{"compound": "Mg2Y2AgAu3", "space_group": "I4mm", "method": "r2SCAN", "atomic volume [Å^3/atom]": 20.5}
{"compound": "K4H4TeS3", "space_group": "P1", "method": "HSE06", "calculated band gap [eV]": 2.08}
{"compound": "Ga4AlInN2As4", "space_group": "P1", "method": "r2SCAN+rVV10", "remark": "doubtful: it includes the strain energy of another functional's geometry", "E_f [eV per atom]": -0.35}
{"compound": "BaCaF2Br2", "space_group": "P4mm", "method": "HSE06", "calculated smallest valence-to-conduction band gap at the same k-point [eV]": 5.793}
{"compound": "SnGeO2", "space_group": "P4mm", "system": "-3% biaxial strain in the (001) plane", "method": "r2SCAN+rVV10", "remark": "without LO-TO splitting", "highest phonon wavenumber at q = 0 (without LO–TO splitting) [1/cm]": 556}
{"compound": "VRhZn", "space_group": "P4/nmm", "system": "-1% biaxial strain in the (001) plane", "method": "optB88-vdW", "E_strain [meV atom⁻¹]": 1.890, "average of the two in-plane principal stresses (tension taken as positive) [GPa]": -2.154}
{"compound": "Ga2InAs3", "space_group": "P3m1", "method": "r2SCAN", "atomic volume [Å^3/atom]": 24.6}
{"compound": "Sn2Si3Ge5", "space_group": "R3m", "method": "HSE06", "calculated band gap [eV]": 0.30}